First-principles data

crystal & space group & functional & remark & volume [A^3/atom] \\
\hline
In4AuAgCa6 & I4/mmm & PET-OMat-S (machine-learned potential) & doubtful: it relaxed to a cell whose proportions differ from the given one's by over 8% & 27.3 \\